First-principles data

(010) Ga2InSb3 surface [#44], 20.2 Å film; PBE; average nearest-neighbor distance 2.714 Å; z_max − z_min of the slab's atomic positions 18.71 Å; minimum atomic pair distance r_min 2.668 Å
(010) Ga4P2AsSb surface [#8], 4.0 Å film; PBEsol; average nearest-neighbor distance 2.350 Å; z_max − z_min of the slab's atomic positions 3.186 Å; minimum atomic pair distance r_min 2.289 Å
CeS [Fm-3m], (110) surface, 10.1 Å film; PBE; average nearest-neighbor distance 2.802 Å; z_max − z_min of the slab's atomic positions 8.160 Å; minimum atomic pair distance r_min 2.737 Å
(010) PdHfSi surface [#62], 7.7 Å film; PBEsol; average nearest-neighbor distance 2.520 Å; z_max − z_min of the slab's atomic positions 6.040 Å; minimum atomic pair distance r_min 2.391 Å
SnTiS4, (110)-oriented slab, about 8 Å thick (on the ordered crystal's own axes), with Te for the outermost S; PBEsol; average nearest-neighbor distance 2.422 Å; vertical distance between the top and bottom atoms 6.285 Å; dNN between a substituted site and the rest of the film 2.707 Å
(100) FeNi3 surface [#139], 3.5 Å film; PBE; average nearest-neighbor distance 2.407 Å; z_max − z_min of the slab's atomic positions 1.659 Å; minimum atomic pair distance r_min 2.404 Å
(11-20) AlIn4P3As2 surface [#160], 8.3 Å film; PBEsol; average nearest-neighbor distance 2.492 Å; z_max − z_min of the slab's atomic positions 7.142 Å; minimum atomic pair distance r_min 2.325 Å
HfSnS2Se2 [Pm], sheet, 1 layer; PBE+D3(BJ); average nearest-neighbor distance 2.597 Å; vertical distance between the top and bottom atoms 3.237 Å; unit-cell parameter a 3.683 Å; cell parameter along the b axis 6.509 Å